- Bi2CdO4 (No. 12): GGA-PBEsol formation energy from the elements -1.10 eV per atom
- CdPbSeTe (No. 123): MS-B86bl (remark: doubtful: it includes the strain energy of another functional's geometry) formation energy from the elements -0.30 eV per atom
- NiPd4 (No. 166), spins ferromagnetic: GGA-PBEsol formation energy from the elements 0.03 eV per atom
- Li5NI2 (Immm): PBEsol+D3(BJ) formation energy from the elements -1.12 eV per atom
- Cd5O12V4 (No. 15): HSE06 hybrid DFT (remark: doubtful: it includes the strain energy of another functional's geometry) formation energy from the elements -1.90 eV per atom
- Al3FeRh2 (No. 123): RPA@r2SCAN (remark: doubtful: it includes the strain energy of another functional's geometry) formation energy from the elements -0.84 eV per atom
- GaPdRhTi (No. 216): GGA-PBEsol formation energy from the elements -0.73 eV per atom
- ScTi2NbO7 (Cmcm): r2SCAN meta-GGA formation energy from the elements -3.11 eV per atom
- InAu2Sb (P4/mmm): r2SCAN meta-GGA formation energy from the elements -0.14 eV per atom
- FeNa2O6Ru (No. 148): GGA-PBEsol formation energy from the elements -1.29 eV per atom
- CoGe2Mn3V2 (No. 160): MACE-MPA-0 (machine-learned potential) formation energy from the elements -0.31 eV per atom
- Co6HfSn (No. 123): DFT-LDA (remark: doubtful: it includes the strain energy of another functional's geometry) formation energy from the elements -0.10 eV per atom
- As4CaLaNi4 (No. 123): GGA-PBEsol formation energy from the elements -0.79 eV per atom
- Cd2HgS4Sn (No. 121): r2SCAN meta-GGA formation energy from the elements -0.45 eV per atom
- AgPd2Sb (No. 123): optPBE-vdW formation energy from the elements -0.21 eV per atom
- β-Ca3N2: PET-MAD-S 1.6 (machine-learned potential) formation energy from the elements -0.95 eV per atom [experimental value: Ca3N2 (hexagonal): formation enthalpy -432 kJ/mol]
- Lu8AsP3Sb4 (I4/mmm): vdW-DF-C09 (remark: doubtful: it includes the strain energy of another functional's geometry) formation energy from the elements -1.22 eV per atom
- CoSi2Ti5 (No. 115): r2SCAN meta-GGA formation energy from the elements -0.45 eV per atom
- CdMgPbS4Sn (No. 82): HSE06 hybrid DFT formation energy from the elements -0.62 eV per atom
- MgAlB4 (P6/mmm): RPA@r2SCAN formation energy from the elements -0.18 eV per atom
- InO6Sn2Ta (No. 225): SevenNet-0 (machine-learned potential) formation energy from the elements -1.74 eV per atom
- La2Ni4CuSi3 (P-4m2): GGA-PBEsol formation energy from the elements -0.68 eV per atom
- In6N3PAs2 (P3m1), P3m1 order with 8% unlike pairs: GGA-PBEsol formation energy from the elements 0.09 eV per atom
- PdSn2Sr (No. 63): r2SCAN meta-GGA formation energy from the elements -0.72 eV per atom